DFT results

formula  symmetry  system  theory  remark  result
enargite-type copper(I) tetrathiophosphate  -  (010)-plane biaxial strain: -1.5%  r2SCAN+D3(BJ)  -  total energy per atom referenced to zero strain 3.803 meV/atom; average in-plane normal stress (+ tensile, − compressive) -2.438 GPa
tetragonal MgTiZn  P4/nmm  at the lattice parameters of MgHfZn  PBEsol  -  wavenumber of the lowest-lying optical phonon at the Brillouin zone centre (negative if imaginary) 91.07 cm⁻¹
trigonal Sr2NH (strontium nitride hydride)  P-3m1  -  PBEsol  -  wavenumber of the lowest-lying optical phonon at the Brillouin zone centre (negative if imaginary) 112.7 cm⁻¹
tetragonal CaAgSbO4  I-4  -  PBEsol  -  elastic stiffness coefficient c13 41.93 GPa; elastic stiffness coefficient c33 36.53 GPa; elastic stiffness coefficient c44 5.64 GPa; Voigt-Reuss-Hill Poisson ratio ν_VRH 0.454; polycrystalline P-wave velocity 3.235 km/s; polycrystalline transverse sound velocity 0.938 km/s
tetragonal SrCuPtGa2  I-4m2  -  PBEsol  -  density of states within about 0.2 eV of the Fermi energy 0.513 states/eV per atom; G_VRH 14.94 GPa; E_VRH 42.05 GPa; elastic stiffness coefficient c11 117.1 GPa; elastic stiffness coefficient c12 30.94 GPa; elastic stiffness coefficient c13 72.87 GPa
monoclinic K2Tl3InBr6  C2  (001)-plane biaxial strain: +1%  r2SCAN  -  total energy per atom referenced to zero strain 0.356 meV/atom; average in-plane normal stress (+ tensile, − compressive) 0.154 GPa
tetragonal AgCo7  P4/mmm  -  SevenNet-l3i5 (machine-learned potential)  -  wavenumber of the lowest-lying optical phonon at the Brillouin zone centre (negative if imaginary) 67.87 cm⁻¹
tetragonal NbIr  P4/mmm  (110)-plane biaxial strain: -1.6%  vdW-DF-cx  -  density of states within about 0.2 eV of the Fermi energy 0.783 states/eV per atom; mean carrier speed at the Fermi energy 6.253 10⁵ m/s; total energy per atom referenced to zero strain 8.785 meV/atom; average in-plane normal stress (+ tensile, − compressive) -5.403 GPa
trigonal Hf2Se3Te  P3m1  -  r2SCAN+D3(BJ)  -  lattice parameter a 3.800 Å; c-axis length 12.74 Å; density 7.516 g/cm3; average nearest-neighbor distance 2.702 Å; shortest bond length from Te to its first coordination sphere 2.874 Å; longest center-to-vertex distance in the Te coordination polyhedron 2.874 Å
rhombohedral Sn2Ge3SeTe4  R3m  (11-20)-plane biaxial strain: -2.4%  revPBE0+SOC  -  theoretical energy band gap 0.6 eV
trigonal RbGeSbBr6  P312  uniaxially strained by +2% along [0001]  r2SCAN  -  lattice parameter a 7.206 Å; c-axis length 7.781 Å; density 3.604 g/cm3; average nearest-neighbor distance 2.891 Å; shortest bond length from Ge to its first coordination sphere 2.819 Å; longest center-to-vertex distance in the Ge coordination polyhedron 2.819 Å
chalcopyrite silver aluminum disulfide  -  -  PBEsol  without LO-TO splitting  maximum zone-center phonon frequency (no LO-TO splitting) 435 cm⁻¹
cubic ZrPd2Cd  Fm-3m  -  PBEsol+DMFT  -  largest long-lived d-shell local moment in the paramagnetic state 0.019 μ_B; instantaneous d-shell moment (maximum over sites) 0.717 μ_B; QP mass enhancement 1.009
triclinic MgBi4O8  P-1  -  r2SCAN  -  atomic volume 15 Å^3/atom
rhombohedral Y2AlC  R-3m  -  optB86b-vdW  -  density of states within about 0.2 eV of the Fermi energy 0.735 states/eV per atom; mean carrier speed at the Fermi energy 2.991 10⁵ m/s
rhombohedral SrGa3  R-3m  -  vdW-DF-cx  -  formation energy from the elements -0.4 eV/atom